Crystal; Case; Functional; Remark; O 1s binding energy shift without final-state effects, relative to the O average in the defect-free film [eV]; ΔE_B(O 1s, initial state) with respect to the same site in the defect-free cell [eV]
low-density non-crystalline InGaZnO4 (mass density 5.53 g/cm³); "O atom (bonded to 1 Ga and 2 Zn; 3.65 Å from the defect) at an O vacancy holding one H (charge +1; as H on metal; the missing O was bonded to 1 In and 2 Ga; nearest metals Ga at 1.8 Å, Ga at 1.8 Å, In at 2.2 Å, Zn at 3.4 Å and In at 3.4 Å)"; r²SCAN; "not checked against measurements; a learned potential made the glass; without the cell's charged background, about 0.2 eV higher per unit of positive charge; with the core hole its sign may differ"; -0.25; -0.07